Computed values

* Ba2CdB2O6 (#166): PBEsol energy of formation -2.54 eV per atom
* Li2MgI4 (#65): HSE06 energy of formation -1.34 eV per atom
* InAlO3 (#161): LDA (remark: doubtful: it includes the strain energy of another functional's geometry) energy of formation -2.67 eV per atom
* Ta2WSi3C6 (P3m1): HSE06 (remark: doubtful: it includes the strain energy of another functional's geometry) energy of formation 0.03 eV per atom
* BaNiSn2 (#63): SevenNet-l3i5 (machine-learned potential) energy of formation -0.51 eV per atom
* Ag2CuAlSe4 (I-4): TM (remark: doubtful: it includes the strain energy of another functional's geometry) energy of formation -0.18 eV per atom
* PtNiAl2 (#221): r²SCAN energy of formation -0.85 eV per atom
* Zr5Al2Si3 (#166): r²SCAN energy of formation -0.47 eV per atom
* BaSrCaFeO6 (F-43m): PBEsol energy of formation -2.23 eV per atom
* Ba3Mg2Cu2Bi4 (P-3m1): vdW-DF2 energy of formation -0.68 eV per atom
* BaV3O8 (#11): r²SCAN (remark: doubtful: it includes the strain energy of another functional's geometry) energy of formation -2.83 eV per atom
* Zr2PtNiGe2 (R3m): PBEsol energy of formation -0.92 eV per atom
* rhombohedral double perovskite Ba2BiSbO6: HSE06 energy of formation -2.10 eV per atom
* BeSnPAs (#9): vdW-DF2 energy of formation -0.22 eV per atom
* Hf3ScP4 (#156): PBEsol energy of formation -1.41 eV per atom
* Hf6Si2BC (C2/m): vdW-DF-cx (remark: doubtful: it includes the strain energy of another functional's geometry) energy of formation -0.77 eV per atom
* HfTe3 (hafnium tritelluride) (#129): PBEsol energy of formation -0.28 eV per atom
* XeC2O4F2 (#12): SCAN+rVV10 energy of formation -1.13 eV per atom
* Sb4S3 (#166): MACE-MPA-0 (machine-learned potential) (remark: doubtful: it includes the strain energy of another functional's geometry) energy of formation -0.13 eV per atom
* KScHfTiO6 (#216): PBEsol energy of formation -2.78 eV per atom
* Zr4VC4 (#87): PBEsol energy of formation -0.74 eV per atom
* CsRbO2 (#15): LDA (remark: doubtful: it includes the strain energy of another functional's geometry) energy of formation -1.43 eV per atom
* La2MnIr4As3 (#115): PBEsol (remark: not the ground state) energy of formation -0.70 eV per atom
* V2CoGa (Ama2): PBEsol energy of formation -0.26 eV per atom
* Sc3S4 (#220): LDA (remark: doubtful: it includes the strain energy of another functional's geometry) energy of formation -2.02 eV per atom
* CaLaNi2Si4 (#38): PET-OMat-S (machine-learned potential) energy of formation -0.70 eV per atom
* MgHgO2 (#59): PBEsol energy of formation -1.45 eV per atom
* Sc5PdAl4 (P4/mmm): AM05 (remark: doubtful: it includes the strain energy of another functional's geometry) energy of formation -0.54 eV per atom
* WCoNi2Al4 (P4/mmm): LDA (remark: doubtful: it includes the strain energy of another functional's geometry) energy of formation -0.38 eV per atom
* ZnHfO3 (#167): HSE06 energy of formation -2.80 eV per atom
* Pd2GeSi (P21): PBEsol (remark: doubtful: it relaxed to a cell whose proportions differ from the given one's by over 8%) energy of formation -0.43 eV per atom
* Fe2Pd8Ni (#12): MACE-MPA-0 (machine-learned potential) energy of formation -0.06 eV per atom